DFT results

With hybrid DFT (HSE06), we obtain for the O(i) defect in monoclinic HfO2 (net spin moment: 1 μB for charge +1, 0 μB for charge 0) (remark: the host also self-traps holes; such energies were too low in their lab check) a vertical photoionization energy (hole release from charge +1) of 2.72 eV.
With rev-vdW-DF2, we obtain for Sb_Al in CoAl(110) (Al/Co-terminated, site depth 2.1 Å) a height of Sb above the clean surface's top atoms of -2.04 Å, a displacement of Sb from the lattice site of 0.08 Å, a distance from Sb to the nearest Co of 2.43 Å, a distance from Sb to the nearest Al of 2.90 Å, a Bader charge of Sb of 0.11 e and a largest displacement of a host atom of 0.18 Å.
Calculations on La,Sc-codoped t-Hf0.5Zr0.5O2 (P42/nmc) with 3.12% La and 3.12% Sc on the cation sublattice and 1.56% of O sites vacant for charge compensation (cell and ions relaxed to zero stress, single Hf15Zr15LaScO63 SQS cell) with r2SCAN+rVV10 (remark: not checked against measurements; the tetragonal cell is distorted, and is tetragonal only on average) yield a computed band gap (counting any defect levels) of 4.58 eV.
Calculations on one Ag atom on free-standing monolayer 1H-MoS2 with a 21.8° tilt boundary of pentagons and heptagons, with S-S bonds with r2SCAN+rVV10 (remark: not checked against measurements; the path didn't fully converge; assumes that the spin changes freely) yield a barrier to pass through the sheet from where it lands of 1.09 eV.
With r2SCAN+rVV10, we obtain for a single Cu adatom on one layer of pseudomorphic Ag on Mo(110) (remark: this method missed its lab check on metal adatoms; the clean slab's structure differs between functionals; the added element's arrangement is assumed) an adsorption energy from the free atom (negative if bound) of -3.013 eV.
With r2SCAN+rVV10, we obtain for bare Ir(111) following fluorine adsorption, 5.2 × 10¹⁴ cm⁻² F added (0.76 nm^2 surface supercell) a mean Bader charge before the modification (surface Ir bonded to 1 F of the added atoms) of -0.07 e, a mean Bader charge after the modification (surface Ir bonded to 1 F of the added atoms) of 0.38 e, a mean length of the intact back bonds to Ir before the modification (surface Ir bonded to 1 F of the added atoms) of 2.699 Å and a mean length of the intact back bonds to Ir after the modification (surface Ir bonded to 1 F of the added atoms) of 2.717 Å.
Calculations on the N dopant at the O site of amorphous In-Ga-O with cation ratio In:Ga = 1:2 (at an O site originally bonded to Ga at 1.79 Å, Ga at 1.83 Å) with HSE06 (relaxed in HSE06) (remark: a learned potential made the glass; not checked against measurements, and a related check on crystals missed; one site in one model) yield a reaction energy of filling the O vacancy (negative if favourable) (from ½N2, charge 0 when empty and -1 when filled, Fermi level at the conduction band minimum) of 0.74 eV and a reaction energy of filling the O vacancy (negative if favourable) (from ½N2, charge +2 when empty and -1 when filled, Fermi level at the conduction band minimum) of -1.76 eV.
Calculations on a self-supporting film (orientation (110), thickness 1.17 nm) of Nb (space group Im-3m, #229) (thickness of 5 atomic planes) with PBEsol on rescaled r2SCAN geometries yield a density of states at the Fermi level of 1.31 states/(eV atom).
With r2SCAN+rVV10, we obtain for zinc blende Al0.83Sc0.17N with Ga on 33.3% of the cation sites (stress-free, one quasi-random Al24Ga16Sc8N48 cell) a mean Bader charge of Ga of 1.62 e, a mean Bader charge of Sc of 1.87 e, a mean Bader charge of Al of 2.49 e and a mean Bader charge of N of -2.10 e.
Calculations on an ordered monolayer of the thiol C18H38S (R-SH → RS* + ½ H2, R = octadecyl) on clean Cu(111) (molecular coverage 3.64 nm⁻², 1 per periodic cell) with r2SCAN+rVV10 on rev-vdW-DF2 geometries (remark: not checked against measurements) yield a work function of the uncoated surface of 4.95 eV.
Calculations on e + MnOF2 → F + MnOF+ + 2e (dissociative ionization, gas phase) with PBE0-D3(BJ)//ωB97X-D3(BJ) (remark: not checked against measurements) yield a thermochemical threshold energy at 0 K of 14.33 eV.
Calculations on O2 as a molecular interstitial in a low-density model of amorphous InGaZnO4 at 5.53 g/cm³ with HISS (remark: a learned potential made the glass; not checked against measurements, and a related check on crystals missed) yield a standard deviation over sites beside voids of the effective correlation energy U of 0.53 eV.